At the binary-encounter-Bethe (BEB) theory on Hartree-Fock orbitals with an ωB97M-V threshold level, gaseous Co(NMe2) (name: (dimethylamido)cobalt) (remark: not checked against measurements; its ionization threshold is unsure; Hartree-Fock's electronic state may differ from DFT's; a ground state's spin is unsure; spin-contaminated) shows a total electron-impact ionization cross section at 8 eV of 0.350 Å², a total electron-impact ionization cross section at 10 eV of 1.05 Å², a total electron-impact ionization cross section at 12 eV of 1.77 Å², a total electron-impact ionization cross section at 15 eV of 2.90 Å², a total electron-impact ionization cross section at 20 eV of 5.09 Å² and a total electron-impact ionization cross section at 30 eV of 8.23 Å².
According to HSE06, K on Ga's site in wurtzite GaN (P63mc) (net spin 1 μB at charge -1 and 0 μB at charge -2) has a generalised configuration coordinate offset ΔQ between the -1 and -2 charge states of 2.20 amu^½ Å and a maximum ionic displacement between the -1 and -2 charge states of 0.19 Å.
According to HSE06, N interstitial inside the layer of free-standing monolayer 2H-MoS2 (remark: the same atoms are lower as another defect; not checked against measurements) has a ΔH_f(q = 0) vs N2 gas of 4.26 eV.
According to HSE06, a tellurium substitutional on oxygen in beta-Ga2O3 (on the O site with 3 Ga neighbours at a mean 1.91 Å, net spin 0 μB at charge +6 and 1 μB at charge +5, in a metastable form at charge +6) (remark: it has rearranged away from the named sites; the same atoms are lower as another defect; one charge is never the lowest (negative U); an unsure charge correction; such values missed their lab check) has a Franck–Condon shift d_FC in charge state +6, from the geometry of charge state +5 of 1.86 eV, a S (q = +6, from the q = +5 geometry) of 41, an effective phonon energy ħΩ in charge state +6, along the +6/+5 configuration coordinate of 42 meV, a Franck–Condon shift d_FC in charge state +5, from the geometry of charge state +6 of 1.64 eV, a S (q = +5, from the q = +6 geometry) of 48 and an effective phonon energy ħΩ in charge state +5, along the +6/+5 configuration coordinate of 30 meV.
At the r2SCAN + transition-state theory with a kT/h prefactor level, an ordinary Si–Si bond in the vicinity of the interface of nitrided SiO2 with (001) silicon (1.2 Å into the Si from interface 1, total charge 0, reaction: Si-Si + H2 → Si-H + H-Si) (remark: one path at one site in one model; not checked against measurements) shows a log10 of the forward rate constant (s⁻¹) from the ZPE-corrected barrier at 125 °C of -14.3, a log10 of the forward rate constant (s⁻¹) from the ZPE-corrected barrier at 400 °C of -3.0, a log10 of the ZPE-corrected reverse rate constant in s⁻¹ at 125 °C of -0.6 and a log10 of the ZPE-corrected reverse rate constant in s⁻¹ at 400 °C of 5.1.
According to PBE0-D3(BJ)//ωB97X-D3(BJ), the gas-phase dissociative electron attachment e⁻ + BMeI → BI + CH3⁻ (remark: not checked against measurements) has a thermochemical threshold at 0 K of 3.32 eV.
At the PBE0-D3(BJ) level, gaseous Ga(MeCp)3 shows a min. d(Ga-C) (central atom–ligand) of 2.014 Å, a longest center-to-ligand Ga-C distance of 3.382 Å, an IAO atomic charge at the Ga centre of 0.89 e and an atoms-in-molecules (AIM) charge of the central Ga atom of 1.30 e.
At the RPBE on rescaled r2SCAN geometries level, mode I cleavage on (311) in TiC (Fm-3m, #225) (cut between atomic planes 0.65 Å apart, with C outermost on one side and Ti on the other) (remark: not checked against measurements; may depend on the slab's thickness) shows an ideal work of separation to form two surfaces relaxed with (1×1) periodicity of 5.18 J/m2.
At the r2SCAN+rVV10//rev-vdW-DF2 level, adsorbed CHC on Mo(110) with preadsorbed O at 14.3 atoms/nm² (1.12 nm² cell) (remark: the same calculation in rev-vdW-DF2 missed its lab check on clean surfaces; the surface itself rearranges; the layer rearranges into a higher form than its reference, and a lower one may exist; the search may have missed a lower arrangement of the layer) shows an E_form using CH4 gas and H2 gas as references of 5.85 eV and a coverage-induced change in adsorption energy from the clean surface (positive if weaker) of 4.68 eV.
At the RPBE level, Mn on Ru's site next to a vacancy of Ru in hcp Ru (P63/mmc) (in the lowest form on its migration path) (remark: a rival form or path lies close; the same calculation in PBEsol missed its lab check) shows a defect relaxation volume of -5.0 Å³.
According to HSE06+rVV10 on r2SCAN+rVV10 geometries, single Li atom on free-standing monolayer 1H-MoTe2 with one Te of the top layer substituted by O (where it lands from above, in a periodic sheet of 63 atoms) has a highest occupied molecular orbital (HOMO) energy with respect to the vacuum on the atom's side of the sheet of -4.61 eV and a LUMO level, with the atom-side vacuum level as zero of -3.65 eV.
At the PBE0-D3(BJ) on r2SCAN+rVV10 geometries level, one H2O molecule in fluorosilicate glass (SiOF) with 7% F (modelled as Si36F8O68) (at one cell's lowest site, centred 2.54 Å from the nearest atom of the undisturbed glass, closest contact H to F 2.00 Å) (remark: not checked against measurements; the glass is a bond-switching model) shows a solution energy E_sol (gas-phase reference, negative = bound) of -0.42 eV.